At the MACE-MPA-0 (machine-learned potential) level, V_{Mg}^{×} (next to 10 Mg and 2 Pd) in Mg5Pd (space group #157) (72-site supercell, μ_Mg at the Mg-rich limit) shows a formation enthalpy of 0.69 eV.

At the DFT (PBEsol) level, V_{Co}^{×} (next to 4 Ga and 4 Zn) in Co4ZnGa3 (space group #123) (32-atom cell, chemical potentials of the pure elements) shows a formation enthalpy of 0.47 eV.

According to r2SCAN meta-GGA, a neutral V vacancy in V6RhGa (space group Pm-3) (32-atom cell, from the pure elements) has a formation enthalpy of 2.63 eV.

At the HSE06 hybrid DFT level, Au_{I}^{×} in Sr4AuN2I (space group #166) (32-atom cell, chemical potentials of the pure elements) (remark: doubtful: it includes the strain energy of another functional's geometry) shows a formation enthalpy of 2.48 eV.